Simulation summary

We ran r²SCAN on Ni3Rh4Si [I4/mmm] and found that its heat of formation is -0.2 eV per atom.

We ran r²SCAN on tetragonal calcium nickel ruthenium silicide (Ca₂Ni₃RuSi₄) [P4̄m2] and found that its heat of formation is -0.7 eV per atom.

We ran r²SCAN on monoclinic scandium vanadium carbide (Sc₂V₂C₃) [C2/m] and found that its nearest-neighbour bond length d(V–C) is 1.99 angstrom and its nearest-neighbour bond length d(Sc–C) is 2.30 angstrom.

We ran r²SCAN on tetragonal intermetallic WNi₉Zn₂ [P4/mmm] and found that its nearest-neighbour bond length d(Ni–Zn) is 2.48 angstrom, its nearest-neighbour Ni–Ni distance is 2.50 angstrom and its nearest-neighbour bond length d(W–Ni) is 2.51 angstrom.

When tetragonal intermetallic Pd₆Au₂Ga [P4₂/mnm] is calculated with r²SCAN, the Bader volume averaged over Pd sites is 15.5 Å^3, the Bader volume averaged over Au sites is 17.1 Å^3 and the Bader volume averaged over Ga sites is 11.6 Å^3.

We ran r²SCAN on orthorhombic intermetallic ZrNiIn [Pmma] and found that its bare plasma frequency ωpl is 2.63 eV, its rms Fermi velocity ⟨v_F²⟩^(1/2) is 3.67 ×10⁵ m/s, its interconnect figure of merit ρλ is 26.8 ×10⁻¹⁶ Ω m², its lowest free-carrier plasma energy is 1.06 eV, its maximum plasma energy ħω_p is 4.21 eV and its best-axis ρλ is 10.5 ×10⁻¹⁶ Ω m².

When orthorhombic intermetallic CaZn₃ [Pnma] is calculated with r²SCAN, the L* (CIELAB colour) is 83, the a* value is 3, the b* (CIELAB color) is 0.00 and the chroma in the CIE L*a*b* colour space is 3.

We ran HSE on triclinic C₁₈H₁₆Cl₂N₂O₂ [P1̄] and found that its calculated Eg is 4.9 eV.